hybrid DFT (HSE06) gives a Si-for-N substitution (site 3 of 6) in monoclinic In2Al2N3Sb (Pm) (1 out of 12) a near-Fermi-level density of states (DOS, window half-width ≈ 0.4 eV) of 0.098 states/eV per atom. hybrid DFT (HSE06) predicts that a neutral vacancy on the Ru sublattice in monoclinic RuRhTe4 (P21/c) (24-site supercell) has a near-Fermi-level density of states (DOS, window half-width ≈ 0.4 eV) of 0.340 states/eV per atom. DFT (PBEsol) gives triclinic Y2NiPd7P4 (P-1) (near pair) a near-Fermi-level density of states (DOS, window half-width ≈ 0.4 eV) of 0.439 states/eV per atom and an energy of the pair relative to the two isolated defects of -0.038 eV. HISS predicts that a neutral vacancy on the In sublattice (site 4 of 6) in trigonal In6P2As3Sb (P3m1) (36-site supercell) has a near-Fermi-level density of states (DOS, window half-width ≈ 0.4 eV) of 0.264 states/eV per atom.